Computed values

| crystal | symmetry | functional | remark | ΔE_mix vs. Im-3m LiSr4Ta3O12 and Im-3m LiSr4Nb3O12 [meV per atom] |
|---|---|---|---|---|
| tetragonal LiSr4Ta2NbO12 | I4/mmm | DFT (LDA) | doubtful: it includes the strain energy of another functional's geometry | -0.212 |